Simulation summary

Within r²SCAN, an O atom (bonded to 2 In and 1 Ga at 1.82 to 2.22 Å) (the lower in coupling of 2 such) in reduced-density amorphous InGaZnO4 (ρ = 4.75 g cm⁻³) (defect-free, quenched sample 2) (remark: such values missed their lab check; a learned potential made the glass; the sign means little, as η is near 1) is found to have a ¹⁷O QCC (C_Q) of -3.47 MHz and an EFG tensor asymmetry of 0.97.